We ran DFT (r2SCAN) on Cu4LuMg [F-43m] and found that its mean energy for a set of vacant lattice sites is 1.38 eV.